{"compound": "Sc4Cu3Ag3", "space_group": "No. 38", "method": "r²SCAN", "mean distance from Cu to its 14 nearest neighbours [Å]": 3.007}